Simulation summary

crystal  functional  remark  result
WSi2(110)/Bi2Te3(0001)  r2SCAN+rVV10  this method failed a lab check: work of separation  work of separation 1.38 J/m²
RhSi(110) with a Ga(010) overlayer  r2SCAN+rVV10  -  work of separation 2.08 J/m²; work of adhesion (at most twice the metal's surface energy) 2.08 J/m²; contact angle 55 degrees; spacing 1.48 Å
ThOTe(001)/BaSnO3(100)  r2SCAN+rVV10  -  work of separation 0.50 J/m²; shortest distance across 3.14 Å; interface dipole -0.95 eV
PbZrO3(011)/BaMoO4(101)  r2SCAN+rVV10  -  work of separation 0.88 J/m²; shortest distance across 2.25 Å; interface dipole 1.11 eV